Calculated properties

With DFT (PBEsol), we obtain for FePt₂Hg (P4/mmm) a formation energy of -0.1 eV/atom. With DFT (LDA), we obtain for Nb₂NiSi₂ (P4/mbm) a mean atomic volume of 14 Å^3/atom. With hybrid DFT (HSE06), we obtain for SrAl2S4 (I422) (-0.8% biaxial strain in the (110) plane) a lowest zone-centre optic mode frequency (negative when imaginary) of 61.57 cm-1. With AM05, we obtain for AuBiTe2 (R-3m) a theoretical band gap Eg of 0.0 eV. Calculations on ZrW (Fd3̄m) with DFT (r2SCAN) yield a formation energy of 0.2 eV/atom. Calculations on NiCo₂Si₂ (P3m1) (with the lattice vectors of NiCo₂Ge₂) with DFT (r2SCAN) yield a DOS within ~0.2 eV of EF of 0.794 states/eV per atom, a direction-averaged Drude plasma frequency of 4.041 eV, a bare in-plane plasma frequency ωp,ab of 4.411 eV, an intraband plasma frequency ωp (E ∥ c) of 3.175 eV, a product of resistivity and electron mean free path, averaged over directions of 11.36 10⁻¹⁶ Ω m² and a bulk resistivity × MFP, basal plane of 9.456 10⁻¹⁶ Ω m². Calculations on Zr4SnPN2 (P-6m2) with AM05 yield a DOS within ~0.2 eV of EF of 0.338 states/eV per atom. With DFT (r2SCAN), we obtain for AlRuGa (Cmcm) a mean atomic volume of 14 Å^3/atom.